Calculations on monoclinic C6N6O3 (space group P21/c, no. 14) (P = 6 GPa) with HSE06+D3(BJ) yield a calculated Eg of 4.83 eV. Calculations on orthorhombic RuPt4NiSi4 (space group Amm2, no. 38) (+0.5% axial strain in the [100] direction) with HSE06 yield a calculated Eg of 0.00 eV.